DFT results

- CH on Rh(111) with 4.0 preadsorbed C atoms per nm², periodic surface cell of 1.01 square nanometres: optB88-vdW//rev-vdW-DF2 (remark: the same calculation in rev-vdW-DF2 missed its lab check on clean surfaces) formation energy (against CH4(g) and H2(g)) 0.94 eV, change in adsorption energy from the clean surface (positive if weaker) 0.28 eV
- gas-phase dissociative electron attachment e⁻ + Fe(CO)3(OH2) → Fe(CO)2(OH2)⁻ (as loosely held pieces) + CO: PBE0-D3(BJ)//ωB97X-D3(BJ) (remark: not checked against measurements; a ground state's spin is unsure) thermochemical threshold energy at 0 K 0.83 eV